Calculated properties

According to DFT-LDA, copper at the magnesium position in tetragonal Mg2Cd3S4Te (#119) (25% Cu) (remark: doubtful: the moment doesn't fit the electron count, so bands are partly filled on this k-mesh) has a total magnetization of the cell of 0.720 μ_B and a largest atomic spin magnetic moment of 0.221 μ_B. At the SCAN+rVV10 level, phosphorus at the magnesium position in rocksalt magnesium selenide (1 in 16) shows a total magnetization of the cell of 1 μ_B and a largest atomic spin magnetic moment of 0.339 μ_B. According to r2SCAN+D3(BJ), rhodium at the hafnium position in monoclinic hafnium trisulfide (HfS3) (#11) (1 in 8) has a total magnetization of the cell of 1 μ_B and a largest atomic spin magnetic moment of 0.136 μ_B. According to PBEsol+SOC, neutral interstitial fluorine in monoclinic CaAgF4 (#15) (24-atom cell) has a total magnetization of the cell of 0.995 μ_B, a largest atomic spin magnetic moment of 0.518 μ_B and a largest absolute orbital contribution to an atom's magnetic moment of 0.186 μ_B. At the r²SCAN level, bismuth at the silicon position in orthorhombic SnSiO4 (#65) (1 in 4) (remark: doubtful) shows a total magnetization of the cell of 0.375 μ_B and a largest atomic spin magnetic moment of 0.050 μ_B. According to optB88-vdW, the neutral zinc vacancy (6-fold site) in rhombohedral MgZn2WO6 (#146) (40-atom cell) has a total magnetization of the cell of 0.003 μ_B and a largest atomic spin magnetic moment of 0.000 μ_B. According to r2SCAN+rVV10, neutral antisite manganese on the tellurium sublattice (6-fold site) in orthorhombic BaCaMnTe3 (#63) (36-atom cell) (remark: not the ground state) has a total magnetization of the cell of 33 μ_B and a largest atomic spin magnetic moment of 4.443 μ_B. At the r2SCAN+rVV10 level, gold at the tin position in ilmenite-type calcium stannate (12.5% Au) shows a total magnetization of the cell of 1 μ_B and a largest atomic spin magnetic moment of 0.362 μ_B. At the PBEsol+SOC level, molybdenum at the silicon position in wurtzite-stannite MgCu2SiS4 (1 in 4) shows a total magnetization of the cell of 1.998 μ_B, a largest atomic spin magnetic moment of 1.361 μ_B and a largest absolute orbital contribution to an atom's magnetic moment of 0.061 μ_B. At the mBEEF level, N substituting for O (site 2 of 4) in LiBaPO4 (Cc) (1 in 24) shows a total magnetization of the cell of 1 μ_B and a largest atomic spin magnetic moment of 0.559 μ_B. At the LDA+U level, a neutral O interstitial in MnVP2O8F2 (P-1) (28-atom cell) shows a total magnetization of the cell of 8 μ_B and a largest atomic spin magnetic moment of 3.723 μ_B. According to DFT-LDA, sodium at the niobium position in layered lithium niobite (1 in 8) has a total magnetization of the cell of 0.000 μ_B and a largest atomic spin magnetic moment of 0.000 μ_B. At the HSE level, a neutral interstitial fluorine atom in trigonal Cd4Zn4SSe7 (#156) (48-atom cell) (remark: doubtful) shows a total magnetization of the cell of 0.000 μ_B and a largest atomic spin magnetic moment of 0.043 μ_B. At the GGA-PBEsol level, the neutral cadmium vacancy (next to 1 O) in trigonal Cd2OS (#156) (36-atom cell) (remark: doubtful) shows a total magnetization of the cell of 0.251 μ_B and a largest atomic spin magnetic moment of 0.050 μ_B. At the vdW-DF-cx level, titanium at the scandium position in rhombohedral ScBiSe3 (#160) (14.3% Ti) shows a total magnetization of the cell of 0.999 μ_B and a largest atomic spin magnetic moment of 0.771 μ_B. According to DFT-LDA, a neutral F interstitial in CoPbO6At (P312) (27-atom cell) has a total magnetization of the cell of 1.008 μ_B and a largest atomic spin magnetic moment of 0.289 μ_B. According to MS-PBEl, bismuth at the strontium position in orthorhombic strontium peroxide (SrO2) (#63) (1 in 12) has a total magnetization of the cell of 1 μ_B and a largest atomic spin magnetic moment of 0.324 μ_B. According to r2SCAN+D3(BJ)-ATM, carbon at the nitrogen position (site 3 of 7) in monoclinic YSc5InN7 (#8) (1 in 28) (remark: doubtful: the moment doesn't fit the electron count, so bands are partly filled on this k-mesh) has a total magnetization of the cell of 0.667 μ_B and a largest atomic spin magnetic moment of 0.207 μ_B. According to GGA-PBEsol, As substituting for O (site 1 of 3) in LaB3O6 (C2/c) (1 in 36) has a total magnetization of the cell of 1 μ_B and a largest atomic spin magnetic moment of 0.261 μ_B. According to GGA-PBEsol, antimony at the nickel position in orthorhombic H2NiC2N4 (#58) (1 in 4) has a total magnetization of the cell of 5 μ_B and a largest atomic spin magnetic moment of 1.356 μ_B. According to r2SCAN+D3(BJ), a neutral S vacancy (site 6 of 7) in Hf3TiS7Se (Cm) (36-atom cell) has a total magnetization of the cell of 2 μ_B and a largest atomic spin magnetic moment of 0.597 μ_B. At the r²SCAN level, the neutral potassium vacancy in rocksalt potassium chloride (32-atom cell) shows a total magnetization of the cell of 0.999 μ_B and a largest atomic spin magnetic moment of 0.094 μ_B. According to vdW-DF-cx, rhenium at the tantalum position in rhombohedral Ba2LaTaO6 (#148) (1 in 4) has a total magnetization of the cell of 2 μ_B and a largest atomic spin magnetic moment of 1.241 μ_B. At the HSE level, Zn substituting for Ge in cristobalite-like GeSe2 (I-42d) (10% Zn) (remark: doubtful: the k-mesh, or the interpolation on it, may be too coarse) shows a total magnetization of the cell of 0.251 μ_B and a largest atomic spin magnetic moment of 0.039 μ_B.